When a neutral Co vacancy (V_Co) in Rb2CoNi2S4 (Fmmm, #69) (pure-element reservoirs, 36-atom supercell) is calculated with HSE06 (remark: doubtful: it includes the strain energy of another functional's geometry), the formation energy E_f is 3.0 eV.
We ran MACE-MPA-0 (machine-learned potential) on LaMoO4 (I4_1/amd, #141) and found that its average volume per atom is 17 Å³ per atom.
We ran SG4 on the (010) surface of Ti2ZnGe3 (Amm2) (5.5 Å film) (remark: doubtful: the cells may differ in a second way, such as a distortion that only some of them made, so their differences needn't come from the stated change) and found that its mean density of states in a window of roughly ±0.2 eV centred on EF is 1.068 states/eV per atom.
When an Ag atom occupying a vanadium lattice site (Ag_V) (12-fold site) in V5S4 (I4/m, #87) (1-in-15 replacement) is calculated with rev-vdW-DF2 (remark: doubtful: it includes the strain energy of another functional's geometry), the substitution energy is 3.2 eV.
When CsKCd2P2 (P-3m1, #164) is calculated with r²SCAN, the orientationally averaged effective hole mass (harmonic average) is 0.139 m₀.
We ran r²SCAN on a neutral interstitial H atom (H_i) in MgCd2Zn3O6 (Pm, #6) (24 atoms/cell) and found that its maximum displacement of a host atom from its unrelaxed position is 0.328 Å.
We ran r2SCAN+D3(BJ) on a 2D slab of ZrS2Br2 (C2/m, #12) (N = 3 layers) and found that its computed minimum vertical band gap is 1.768 eV.
We ran vdW-DF2 on the (100) surface of Cr2MnZnF8 (C2/m) (10.2 Å film) (remark: not the ground state; doubtful: it includes the strain energy of another functional's geometry) and found that its surface energy γ is 0.6 J m-2.
When a sheet of SnS2 (R-3m) (1 layer) is calculated with r2SCAN+D3(BJ), the EA is 5.1 eV. When SnS2 (P-3m1) is measured, the electron affinity is 4.24 eV.
When a Cd atom occupying an Au lattice site (Cd_Au) in Na3AuO2 (P4_2/mnm, #136) (1-in-8 replacement) is calculated with r2SCAN+rVV10 (remark: doubtful: it includes the strain energy of another functional's geometry), the substitution energy is 0.8 eV.
When an As atom occupying a Si lattice site (As_Si) in Ti6GaSi (P-6m2, #187) (1-in-6 replacement) is calculated with r²SCAN, the substitution energy is -0.2 eV.
When a neutral La vacancy (V_La) in LaAs5 (P2_1/m, #11) (As-rich limit, 36-atom supercell) is calculated with SevenNet-0 (machine-learned potential) (remark: doubtful: it relaxed to a cell whose proportions differ from the given one's by over 8%), the formation energy E_f is 0.9 eV.
We ran GGA-PBEsol on a Cl atom occupying a B lattice site (Cl_B) in niobium diboride (P-3m1, #164) (1-in-36 replacement) and found that its mean density of states in a window of roughly ±0.4 eV centred on EF is 0.338 states/eV per atom.
When the La2AlSi(0 1 0) surface (P2_1/m, #11) (12.2 Å slab) is calculated with r2SCAN+SOC, the E_vac − EF is 2.9 eV.
When a neutral Li-on-Si antisite in Li2BaSiTe4 (I-42m) (32-atom cell, from the pure elements) is calculated with r2SCAN+D4, the formation energy E_f is 1.8 eV.
We ran LDA on the Ag2Zn8Ga(1 0 0) surface (C2/m, #12) (20.1 Å slab) (remark: doubtful: it includes the strain energy of another functional's geometry) and found that its surface energy γ is 1.4 J m-2.